{"formula": "Lu2 O4 Pt1", "sg": "Cmce", "xc": "DFT (r2SCAN)", "formation energy [eV atom⁻¹]": -2.87}
{"formula": "IrPt2B3", "sg": "C2/m", "xc": "time-dependent LDA", "TDDFT principal electron energy-loss peak position [eV]": 29.9}